(0 0 1) ZrTi3N3 surface (Cm, monoclinic) / DFT-PBEsol / γ_surf: 2.3 J m-2
(0 0 1) PbMo3Te3 surface (Imma, orthorhombic) / r²SCAN+rVV10 / γ_surf: 0.2 J m-2